Compound	Symmetry	Case	Method	Result	experiment
CuLiSi₂B₁₂	Pc	-	r2SCAN, quasi-harmonic to first order	r²SCAN orientation-averaged coefficient of linear thermal expansion at 300 K 5.8 ppm/K; r²SCAN mean coefficient of linear thermal expansion (CLTE) between 300 and 1000 K 8.3 ppm/K; average Grüneisen parameter at 300 K (r2SCAN) 1.19; thermal pressure coefficient αK_T at 300 K calculated with r²SCAN 3.03 MPa/K	-
MnUO4	Imma	-	r2SCAN+U	density ρ 7.56 g cm⁻³; ΔE vs. competing phases 17 meV/atom	density = 7.54 g/cm³ (X-ray density)
ZnSi(BO3)2	R-3	(10-14) surface	r2SCAN meta-GGA	specific surface energy 0.88 J/m^2	-
wadeite-type TiRb₂Si₃O₉	-	-	HSE06 hybrid DFT	calculated minimum direct energy gap 5.12 eV; density ρ 3.57 g cm⁻³; ΔE vs. competing phases -27 meV/atom	-
Ge2TeBr2	R-3m	-	rev-vdW-DF2	atomic volume 28.6 Å³/atom	-
Sn₄CdTe₅	I4/m	compare: mixture	BEEF-vdW against the same mixture relaxed again	ΔE vs. competing-phase mixture (BEEF-vdW) 37 meV/atom	-
Ba₃CaBe₄C₂N₈	P4/nbm	-	r2SCAN meta-GGA	ΔEf -1.06 eV atom⁻¹	-
HfZnBa₂O₅	Imma	-	HSE06 hybrid DFT	calculated minimum direct energy gap 3.71 eV	-
ZnNH₂F	I2₁2₁2₁	-	r2SCAN+rVV10	calculated Eg 4.01 eV	-
Mo₆W₃Se₄S₃₈	C2	-	HSE06+D3	ΔEf -0.45 eV atom⁻¹	-
LaScO₃ (lanthanum scandate)	R3c	(112̄0) surface plane	r2SCAN meta-GGA	specific surface energy 1.21 J/m^2	-
K₂Ge₂SiO₇	P2₁	-	r2SCAN meta-GGA	magnetic moment 0.00 μB per atom	-
Hg6SiSe8	P-42m	-	r2SCAN+rVV10	magnetic moment 0.00 μB per atom	-
Nb₂SnSeS₄	P2₁/c	-	r2SCAN+rVV10	density ρ 4.92 g cm⁻³; ΔE vs. competing phases 28 meV/atom; cohesive energy per atom 5.03 eV atom⁻¹; DOS at the Fermi level 0.40 per eV per atom	-
TiP (titanium phosphide)	P6₃/mmc	(101̄1) surface plane	r2SCAN meta-GGA	specific surface energy 1.61 J/m^2	-
Al₂FeWSi₂	F222	neutral missing iron atom (VFe)	r2SCAN meta-GGA	vacancy-induced Δμ_tot 0.00 μ_B	-